Simulation summary

We ran r2SCAN+rVV10 on the band of the umbrella of CH3 bonded to N (mixed with the antisymmetric deformation of CH3 bonded to N; 3 modes per cell) at the reacting site after the step Si-H* + Hf(NEtMe)4 → Si-Hf(NEtMe)3* + HNEtMe on hydrogen-terminated silicon (111) with one hydrogen atom on every surface atom (slab model with a cell area of 1.2 nm²) (remark: the product may have lower forms) and found that its assigned motion's contribution to the vibrational band is 73 %.
When the band of the bend of OH bonded to Si (3 modes per cell) at the reacting site after the step O-H* + HfCl4 → O-HfCl3* + HCl on OH-terminated amorphous SiO2 (4.1 OH nm⁻²) (slab model with a cell area of 1.5 nm²) is calculated with r2SCAN+rVV10 (remark: one small patch, and a learned potential made the glass; the product may have lower forms), the assigned motion's contribution to the vibrational band is 68 %.